At the r²SCAN level, hexagonal Hf₂Tl₂C [No. 194] shows a shear modulus of 62 GPa and a Young modulus of 155 GPa.
At the r²SCAN level, monoclinic Al₃SbBr₆ [No. 4] shows a shear modulus of 5 GPa and a Young modulus of 11 GPa.
According to r²SCAN+rVV10, monoclinic TlPb₂Cl₅ [No. 14] has a shear modulus of 13 GPa and a Young modulus of 34 GPa.
At the r²SCAN+D4 level, trigonal AlTiTe₃Cl [No. 164] shows a shear modulus of 12 GPa and a Young modulus of 31 GPa.